Simulation summary

crystal	case	functional	remark	s-projected atomic spin population (PAW sphere) [electrons]	p-orbital spin population in the atom's PAW sphere [electrons]	on-site d spin population (PAW sphere) [electrons]
amorphous InGaZnO4 with a low mass density of 5.24 g cm⁻³	Ga atom (neighbours O at 1.81, 1.84, 1.85 and 1.88 Å; nearest metal Ga at 3.04 Å; 4.34 Å from the defect) at an O vacancy (charge +1; the missing O was bonded to 2 Ga and 1 Zn; nearest metals Ga at 1.7 Å, Ga at 1.8 Å, Zn at 3.3 Å, Ga at 3.9 Å and In at 3.9 Å)	r2SCAN	a learned potential made the glass; this form is never the stable one in HSE06	0.005	0.004	0.001